{"compound": "amorphous In-Zn-O with In:Zn = 1:2", "system": "O atom (bonded to 1 In and 4 Zn; 2.83 Å from the defect) at an O vacancy holding one H (charge -1; as H on metal; the missing O was bonded to 2 In and 2 Zn; nearest metals Zn at 1.9 Å, In at 2.1 Å, In at 2.3 Å, Zn at 2.7 Å and Zn at 3.2 Å)", "method": "r2SCAN", "remark": "such values missed their lab check; a learned potential made the glass; it may ionize in a larger cell; metals trap two of the electrons, and in HSE06 such forms are almost never as stable as charge +1", "C_Q(¹⁷O) [MHz]": 1.12, "EFG asymmetry parameter η": 0.72}
{"compound": "amorphous In-Zn-O with In:Zn = 5:1", "system": "O atom (neighbours In at 2.10 Å (which has 5 O), In at 2.11 Å (6 O), In at 2.14 Å (5 O), In at 2.34 Å (6 O); 2.11 Å from the defect) at an O vacancy (charge +2; the missing O was bonded to 4 In; nearest metals In at 2.1 Å, In at 2.4 Å, In at 2.6 Å, In at 3.1 Å and In at 3.1 Å)", "method": "LAK on r²SCAN geometries", "remark": "such values missed their lab check; a learned potential made the glass; the sign means little, as η is near 1", "C_Q(¹⁷O) [MHz]": 2.60, "EFG asymmetry parameter η": 0.89}
{"compound": "amorphous InGaZnO_x (In/Ga/Zn molar ratio 2/3/1)", "system": "O atom (bonded to 2 In and 2 Ga; to 1 In and 2 Ga without the defect; 3.63 Å from the defect) at interstitial H (charge -1; as a hydroxyl; nearest metals In at 2.3 Å, Ga at 2.5 Å, Ga at 2.6 Å, Ga at 2.7 Å and Zn at 3.0 Å)", "method": "HSE06 on r²SCAN geometries", "remark": "such values missed their lab check; a learned potential made the glass; metals trap two of the electrons, and in HSE06 such forms are almost never as stable as charge +1; includes a lasting rearrangement of the glass", "C_Q(¹⁷O) [MHz]": 2.90}
{"compound": "amorphous InGaZnO_x (In/Ga/Zn molar ratio 2/1/3)", "system": "O atom (bonded to 1 In and 3 Zn; 2.91 Å from the defect) at an O vacancy holding one H (charge +1; as H on metal; the missing O was bonded to 1 In, 1 Ga and 2 Zn; nearest metals Zn at 1.8 Å, Zn at 1.9 Å, In at 2.2 Å, Ga at 2.3 Å and Zn at 3.4 Å)", "method": "LAK on r²SCAN geometries", "remark": "such values missed their lab check; a learned potential made the glass", "C_Q(¹⁷O) [MHz]": 2.98}
{"compound": "amorphous In-Ga oxide (In:Ga = 1:5)", "system": "O atom (bonded to 1 In and 2 Ga at 1.83 to 2.09 Å), defect-free, quenched sample 6", "method": "r2SCAN", "remark": "such values missed their lab check; a learned potential made the glass", "C_Q(¹⁷O) [MHz]": 5.26, "EFG asymmetry parameter η": 0.78}
{"compound": "amorphous Ga-Zn-O with Ga:Zn = 1:1", "system": "O atom (bonded to 3 Ga; 2.49 Å from the defect) at an O vacancy with one H 2.4 Å away (charge -1; as H on metal; the missing O was bonded to 1 Ga and 2 Zn; the metals nearest to the vacant site are Ga at 1.4 Å, Zn at 1.6 Å, Zn at 1.7 Å, Ga at 3.3 Å and Ga at 3.4 Å)", "method": "r2SCAN", "remark": "such values missed their lab check; a learned potential made the glass; metals trap two of the electrons", "C_Q(¹⁷O) [MHz]": 5.50, "EFG asymmetry parameter η": 0.16}
{"compound": "amorphous InGaZnO_x (In/Ga/Zn molar ratio 1/4/1)", "system": "O atom (bonded to 1 In and 2 Ga; to 3 Ga without the defect; 3.50 Å from the defect) at interstitial H (charge +1; as a hydroxyl; nearest metals Ga at 2.4 Å, Ga at 2.6 Å, In at 2.6 Å, Zn at 2.8 Å and In at 3.3 Å)", "method": "r2SCAN", "remark": "such values missed their lab check; a learned potential made the glass; includes a lasting rearrangement of the glass", "C_Q(¹⁷O) [MHz]": 5.46, "EFG asymmetry parameter η": 0.30}
{"compound": "amorphous Ga-Zn oxide (Ga:Zn = 5:1)", "system": "O atom (bonded to 4 Ga; 3.01 Å from the defect) at an O vacancy (charge 0; the missing O was bonded to 3 Ga; nearest metals Ga at 1.6 Å, Ga at 1.7 Å, Ga at 2.1 Å, Zn at 2.8 Å and Ga at 3.0 Å)", "method": "LAK on r²SCAN geometries", "remark": "such values missed their lab check; a learned potential made the glass", "C_Q(¹⁷O) [MHz]": -1.86}
{"compound": "glassy Ga₂O₃", "system": "O atom (bonded to 3 Ga at 1.81 to 2.21 Å), melt-quench model no. 7, without defects", "method": "HSE06 on r²SCAN geometries", "remark": "such values missed their lab check; a learned potential made the glass", "C_Q(¹⁷O) [MHz]": 4.31}
{"compound": "amorphous InGaZnO_x (In/Ga/Zn molar ratio 1/1/2)", "system": "O atom (bonded to 1 Ga and 3 Zn; 3.60 Å from the defect) at interstitial H (charge -1; as a hydroxyl; nearest metals Zn at 2.4 Å, Zn at 2.5 Å, Zn at 2.5 Å, Ga at 2.5 Å and Zn at 2.9 Å)", "method": "HSE06 on r²SCAN geometries", "remark": "such values missed their lab check; a learned potential made the glass; it may ionize in a larger cell; metals trap two of the electrons, and in HSE06 such forms are almost never as stable as charge +1", "C_Q(¹⁷O) [MHz]": -2.87}
{"compound": "melt-quenched amorphous InGaZnO₄ (quench rate 3 K/ps)", "system": "O atom (bonded to 3 In; 2.83 Å from the defect) at interstitial H (charge +1; as a hydroxyl; nearest metals Ga at 2.5 Å, In at 2.7 Å, Ga at 2.9 Å, In at 3.1 Å and Zn at 3.1 Å)", "method": "r2SCAN", "remark": "such values missed their lab check; a learned potential made the glass", "C_Q(¹⁷O) [MHz]": 4.62, "EFG asymmetry parameter η": 0.58}
{"compound": "amorphous InGaZnO_x (In/Ga/Zn molar ratio 3/2/1)", "system": "O atom (neighbours Zn at 1.99 Å (which has 4 O), In at 2.07 Å (6 O), In at 2.11 Å (6 O), In at 2.61 Å (5 O); 2.44 Å from the defect) at interstitial H (charge -1; as H on metal; nearest metals In at 1.8 Å, In at 1.9 Å, Zn at 3.0 Å, In at 3.2 Å and Ga at 3.2 Å)", "method": "r2SCAN", "remark": "such values missed their lab check; a learned potential made the glass; usually not the lowest form at this charge; includes a lasting rearrangement of the glass", "C_Q(¹⁷O) [MHz]": -3.58, "EFG asymmetry parameter η": 0.79}
{"compound": "amorphous Ga-Zn-O with Ga:Zn = 1:5", "system": "O atom (bonded to 1 Ga and 2 Zn at 1.81 to 1.95 Å), melt-quench model no. 6, without defects", "method": "r2SCAN", "remark": "such values missed their lab check; a learned potential made the glass", "C_Q(¹⁷O) [MHz]": 4.63, "EFG asymmetry parameter η": 0.24}
{"compound": "amorphous Ga-Zn-O with Ga:Zn = 2:1", "system": "O atom (bonded to 3 Ga at 1.88 to 1.93 Å), melt-quench model no. 5, without defects", "method": "r2SCAN", "remark": "such values missed their lab check; a learned potential made the glass", "C_Q(¹⁷O) [MHz]": 6.26, "EFG asymmetry parameter η": 0.23}
{"compound": "amorphous InGaZnO_x (In/Ga/Zn molar ratio 5/1/3)", "system": "O atom (bonded to 2 In and 1 Ga; 2.82 Å from the defect) at interstitial H (charge -1; as H on metal; nearest metals In at 1.8 Å, In at 1.9 Å, Zn at 2.8 Å, Ga at 2.9 Å and Zn at 3.2 Å)", "method": "r2SCAN", "remark": "such values missed their lab check; a learned potential made the glass; usually not the lowest form at this charge", "C_Q(¹⁷O) [MHz]": 5.23, "EFG asymmetry parameter η": 0.21}
{"compound": "amorphous InGaZnO_x (In/Ga/Zn molar ratio 1/2/1)", "system": "O atom (bonded to 2 Ga and 1 Zn at 1.81 to 1.90 Å), melt-quench model no. 8, without defects", "method": "r2SCAN", "remark": "such values missed their lab check; a learned potential made the glass", "C_Q(¹⁷O) [MHz]": 5.64, "EFG asymmetry parameter η": 0.47}
{"compound": "amorphous In-Ga-O with In:Ga = 1:2", "system": "O atom (bonded to 1 In and 2 Ga; 2.85 Å from the defect) (the higher in coupling of 2 such) at an O vacancy holding two H (charge +2; as one H on metal and a hydroxyl; the missing O was bonded to 3 Ga; nearest metals Ga at 2.0 Å, Ga at 2.1 Å, Ga at 2.3 Å, Ga at 2.8 Å and Ga at 3.1 Å)", "method": "LAK on r²SCAN geometries", "remark": "such values missed their lab check; a learned potential made the glass", "C_Q(¹⁷O) [MHz]": 4.69}
{"compound": "amorphous In-Zn-O with In:Zn = 1:1", "system": "O atom (bonded to 3 In and 1 Zn at 2.04 to 2.28 Å), melt-quench model no. 7, without defects", "method": "HSE06 on r²SCAN geometries", "remark": "such values missed their lab check; a learned potential made the glass", "C_Q(¹⁷O) [MHz]": 2.28}
{"compound": "amorphous InGaZnO_x (In/Ga/Zn molar ratio 1/3/2)", "system": "O atom (bonded to 1 In and 2 Zn; 3.95 Å from the defect) at an O vacancy (charge 0; the missing O was bonded to 2 In, 1 Ga and 1 Zn; nearest metals In at 1.8 Å, Zn at 1.9 Å, In at 2.3 Å, Zn at 3.2 Å and Ga at 3.2 Å)", "method": "HSE06 on r²SCAN geometries", "remark": "such values missed their lab check; a learned potential made the glass; includes a lasting rearrangement of the glass", "C_Q(¹⁷O) [MHz]": 5.77}
{"compound": "amorphous InGaZnO_x (In/Ga/Zn molar ratio 3/1/1)", "system": "O atom (neighbours In at 2.04 Å (which has 5 O), In at 2.08 Å (5 O), In at 2.11 Å (5 O); 2.85 Å from the defect) at an O vacancy with one H 3.6 Å away (charge -1; as H on metal; the missing O was bonded to 2 In and 1 Zn; the metals nearest to the vacant site are In at 1.6 Å, In at 2.1 Å, In at 2.2 Å, Zn at 2.6 Å and Zn at 3.1 Å)", "method": "r2SCAN", "remark": "such values missed their lab check; a learned potential made the glass; it may ionize in a larger cell; metals trap two of the electrons, and in HSE06 such forms are almost never as stable as charge +1", "C_Q(¹⁷O) [MHz]": 4.94, "EFG asymmetry parameter η": 0.57}
{"compound": "amorphous In-Zn-O with In:Zn = 1:5", "system": "O atom (bonded to 1 In and 3 Zn; 3.32 Å from the defect) at an O vacancy holding two H (charge +2; as one H on metal and a hydroxyl; the missing O was bonded to 4 Zn; nearest metals Zn at 1.7 Å, Zn at 2.0 Å, Zn at 2.2 Å, Zn at 2.6 Å and In at 3.1 Å)", "method": "HSE06 on r²SCAN geometries", "remark": "such values missed their lab check; a learned potential made the glass; includes a lasting rearrangement of the glass", "C_Q(¹⁷O) [MHz]": -2.83}
{"compound": "amorphous In-Ga-O with In:Ga = 2:1", "system": "O atom (bonded to 3 Ga; 3.92 Å from the defect) at interstitial H (charge -1; as H on metal; nearest metals In at 1.7 Å, In at 2.7 Å, In at 2.9 Å, In at 3.3 Å and In at 3.4 Å)", "method": "HSE06 on r²SCAN geometries", "remark": "such values missed their lab check; a learned potential made the glass; usually not the lowest form at this charge; includes a lasting rearrangement of the glass", "C_Q(¹⁷O) [MHz]": 5.75}
{"compound": "amorphous In-Ga-Zn oxide (In:Ga:Zn = 5:1:6)", "system": "O atom (bonded to 2 In and 2 Zn at 1.93 to 2.19 Å), defect-free, quenched sample 6", "method": "HSE06 on r²SCAN geometries", "remark": "such values missed their lab check; a learned potential made the glass", "C_Q(¹⁷O) [MHz]": 1.64}
{"compound": "amorphous In-Ga-Zn oxide (In:Ga:Zn = 1:1:4)", "system": "O atom (bonded to 2 In and 2 Zn; 3.42 Å from the defect) at an O vacancy holding one H (charge +1; as H on metal; the missing O was bonded to 1 In, 1 Ga and 2 Zn; nearest metals Ga at 1.8 Å, Zn at 2.0 Å, In at 2.5 Å, Zn at 2.6 Å and Ga at 3.2 Å)", "method": "LAK on r²SCAN geometries", "remark": "such values missed their lab check; a learned potential made the glass", "C_Q(¹⁷O) [MHz]": 2.81}